| compound | symmetry | system | functional | remark | result |
|---|---|---|---|---|---|
| HfZrO4 | Cmmm | Fe on Zr's site | DFT-r2SCAN | this charge state isn't settled | d_min(Fe–O), q = -2 2.10 angstrom; distance of the Fe atom from the lattice site, charge -2 0.00 angstrom |
| rutile O2Sn | P42/mnm | Fe_Sn center | DD-RSH-CAM | this charge state isn't settled | d_min(Fe–O), q = -1 2.05 angstrom; distance of the Fe atom from the lattice site, charge -1 0.00 angstrom |
| alpha-Al2O3 | R-3c | Fe on Al's site | DD-RSH-CAM | - | d_min(Fe–O), q = 0 1.93 angstrom; distance of the Fe atom from the lattice site, charge 0 0.05 angstrom; d_min(Fe–O), q = -1 1.95 angstrom; distance of the Fe atom from the lattice site, charge -1 0.11 angstrom; d_min(Fe–O), q = -2 2.02 angstrom; distance of the Fe atom from the lattice site, charge -2 0.22 angstrom |
| Al2MgO4 spinel | - | Fe_Mg center | DD-RSH-CAM | - | d_min(Fe–O), q = 0 1.98 angstrom; distance of the Fe atom from the lattice site, charge 0 0.00 angstrom |
| cubic O3SrTi | - | Fe_i center | DD-RSH-CAM | this charge state isn't settled | d_min(Fe–O), q = +4 1.80 angstrom; d_min(Fe–O), q = +3 1.80 angstrom; d_min(Fe–O), q = +2 1.94 angstrom; d_min(Fe–O), q = +1 1.94 angstrom; d_min(Fe–O), q = 0 1.96 angstrom |
| β-Ga2O3 | C2/m | Fe_Ga center, on the 4i site with 6 O neighbours at a mean 2.00 Å | DFT-r2SCAN | this charge state isn't settled | d_min(Fe–O), q = +1 1.85 angstrom; distance of the Fe atom from the lattice site, charge +1 0.05 angstrom |
| cuprite (Cu2O) | - | Fe_Cu center | DD-RSH-CAM | this charge state isn't settled | d_min(Fe–O), q = +3 1.87 angstrom; distance of the Fe atom from the lattice site, charge +3 0.05 angstrom; d_min(Fe–O), q = +1 1.87 angstrom; distance of the Fe atom from the lattice site, charge +1 0.00 angstrom; d_min(Fe–O), q = 0 1.88 angstrom; distance of the Fe atom from the lattice site, charge 0 0.00 angstrom |